Computed values

magnesium chromium vanadium telluride (MgCr3VTe8) [R3m, No. 160] was studied in DFT-PBEsol, where its ΔHf equals -0.24 eV atom⁻¹.

Within DFT (LDA), LiTaPtZn [F-43m] is found to have a ΔHf of -0.45 eV atom⁻¹.

Within SOGGA, Ba2HfNbSe6 [P4/mmm] (remark: doubtful: it includes the strain energy of another functional's geometry) is found to have a ΔHf of -1.35 eV atom⁻¹.

La4CuPdSn8 [Cm] was studied in DFT-r2SCAN, where its ΔHf equals -0.75 eV atom⁻¹.

Within SCAN, CrV2WN4 [P3m1] (P3m1 order with 14% unlike pairs) (remark: doubtful: it includes the strain energy of another functional's geometry) is found to have a ΔHf of -0.88 eV atom⁻¹.

NiPdSn8 intermetallic [C222, No. 21] was studied in DFT-r2SCAN, where its ΔHf equals -0.08 eV atom⁻¹.

Within DFT-PBEsol, Ag2CdSiSe4 [I-42m, No. 121] is found to have a ΔHf of -0.31 eV atom⁻¹.

Within SevenNet-0 (machine-learned potential), Co6NiPd intermetallic [Pm, No. 6] (Pm chemical order, 56% hetero-pairs) is found to have a ΔHf of 0.02 eV atom⁻¹.

Within PET-OMAD-S (machine-learned potential), In4Al3As4Bi3 [R3m, No. 160] is found to have a ΔHf of -0.07 eV atom⁻¹.

rubidium potassium mercury antimonide (RbKHgSb) [P-6m2, No. 187] was studied in DFT-r2SCAN, where its ΔHf equals -0.36 eV atom⁻¹.

BeAg2GeTe3S [P1, No. 1] was studied in MACE-MPA-0 (machine-learned potential), where its ΔHf equals -0.22 eV atom⁻¹.

Within DFT-r2SCAN, L21 TiRu2Al is found to have a ΔHf of -0.83 eV atom⁻¹.

WIn8 intermetallic [I4/mmm, No. 139] was studied in DFT-HSE06, where its ΔHf equals 0.37 eV atom⁻¹.

thallium praseodymium cadmium selenide (TlPrCdSe3) [Cmcm, No. 63] was studied in DFT-PBEsol, where its ΔHf equals -1.01 eV atom⁻¹.

Within BEEF-vdW, Ag9Al5Si [R3] (remark: doubtful: it includes the strain energy of another functional's geometry) is found to have a ΔHf of 0.09 eV atom⁻¹.

ordered Sn2ZnSe2.5Te0.5 [P3m1, No. 156] was studied in DFT-r2SCAN, where its ΔHf equals -0.41 eV atom⁻¹.

strontium niobium sulfide (SrNbS3) [Pm-3m, No. 221] was studied in r2SCAN+SOC, where its ΔHf equals -1.58 eV atom⁻¹.

chromium diphosphide [P6_3/mmc, No. 194] was studied in RPA@r2SCAN, where its ΔHf equals -0.34 eV atom⁻¹.

Within MACE-MPA-0 (machine-learned potential), tin gallium nitride (Sn3GaN) [Cmcm, No. 63] (remark: doubtful: it relaxed to a cell whose proportions differ from the given one's by over 8%) is found to have a ΔHf of 0.32 eV atom⁻¹.

Within SevenNet-l3i5 (machine-learned potential), magnesium ruthenium cobalt carbide (MgRu2CoC) [P4/mmm, No. 123] is found to have a ΔHf of 0.00 eV atom⁻¹.

Within DFT (LDA), LaIrGa5 [P4/mmm] (remark: doubtful: it includes the strain energy of another functional's geometry) is found to have a ΔHf of -0.56 eV atom⁻¹.

Within BEEF-vdW, TiPt3Cu2 [Cmmm] is found to have a ΔHf of -0.54 eV atom⁻¹.

Within r2SCAN+rVV10, Ge2H2Cl4 [P2_1/c, No. 14] is found to have a ΔHf of -0.70 eV atom⁻¹.

Within DFT-r2SCAN, CdMg2S2Se [R3m, No. 160] is found to have a ΔHf of -1.32 eV atom⁻¹.